At the PBEsol on r²SCAN+rVV10 geometries level, perovskite (BaTiO$_3$)_8 containing 2 Ba-site Bi and 2 Ti-site Sc (monoclinic Cm, one special quasirandom structure, stress-free, pseudocubic axes a ≤ b ≤ c) (remark: not checked against measurements) shows an a-axis Born effective charge averaged over the Bi atoms of 4.60 e, a mean Born effective charge Z*$_{bb}$ of Bi of 4.60 e, a Born effective charge along c averaged over all Bi ions of 3.65 e, an a-axis Born effective charge averaged over the Ba atoms of 2.89 e, a mean Born effective charge Z*$_{bb}$ of Ba of 2.89 e and a Born effective charge along c averaged over all Ba ions of 2.75 e.